Hf4Ir4Co4ZnIn3 [P-43m] by DFT (PBEsol) (remark: doubtful) → energy of mixing from HfIrCoIn and HfIrCoZn in the F-43m structure 6.811 meV/atom